wurtzite GaN in P63mc, vacancy of Ga next to a vacancy of N, net spin 1 μB at charge -1 and 0 μB at charge -2 | HSE06 + one-dimensional multiphonon theory (remark: the carrier changes its orbital on the way; such values missed their lab check badly, and real capture can be far faster) | electron capture cross-section σ<sub>n</sub> at 300 K via direct multiphonon emission, defect charge q = -1 before capture 5.3e-20 cm² | electron capture cross-section σ<sub>n</sub> at 150 K via direct multiphonon emission, defect charge q = -1 before capture 6.1e-21 cm² | electron capture cross-section σ<sub>n</sub> at 450 K via direct multiphonon emission, defect charge q = -1 before capture 2.2e-19 cm² | direct multiphonon electron capture coefficient at 300 K for the defect in charge state -1 1.4e-12 cm³/s | activation energy of the electron capture cross-section near 300 K, charge state -1 0.09 eV
β-silicon nitride, Rh replacing Si (Rh<sub>Si</sub>), net magnetization 1 μB (q = -2), 0 μB (q = -3), metastable geometry for q = -2 | HISS + one-dimensional multiphonon theory with HSE06 coupling (remark: one charge is never the lowest (negative U); the spin is unsure; a lower electronic state was found; the carrier changes its orbital on the way; one vibration describes it poorly; the repulsion is overstated; such values missed their lab check badly, and real capture can be far faster) | electron capture cross-section σ<sub>n</sub> at 300 K via direct multiphonon emission, defect charge q = -2 before capture 1.3e-18 cm²
wurtzite zinc oxide, Pd replacing Zn (Pd<sub>Zn</sub>), μ<sub>tot</sub>(q = +1) = 3 μB, μ<sub>tot</sub>(q = 0) = 2 μB | HISS + one-dimensional multiphonon theory with HSE06 coupling (remark: from an extrapolated curve; other routes probably dominate; such values missed their lab check badly, and real capture can be far faster) | electron capture cross-section σ<sub>n</sub> at 300 K via direct multiphonon emission, defect charge q = +1 before capture 6.2e-21 cm²
IGZO in #10, vacancy–H complex (V<sub>O</sub>–H<sub>i</sub>), with an ordered cation distribution, O site with local environment 3 In + 1 Zn, mean neighbour distance 2.12 Å, net spin moment 1 μB when the charge is +2 and 0 μB when it is +1, in a metastable geometry when it is +1 | HSE06 + one-dimensional multiphonon theory (remark: one charge is never the lowest (negative U); the pair isn't bound at some charges; one vibration describes it poorly; such values missed their lab check badly, and real capture can be far faster) | direct nonradiative multiphonon hole capture cross section at T = 300 K, initial charge state +1 2e-23 cm² | direct nonradiative multiphonon hole capture cross section at T = 450 K, initial charge state +1 2.3e-22 cm² | nonradiative hole capture coefficient at 300 K, direct multiphonon emission, for a centre initially in charge state +1 1.6e-16 cm³/s | E<sub>a</sub> of the hole-capture cross-section σ<sub>p</sub>(T) around 300 K (initial charge state q = +1) 0.16 eV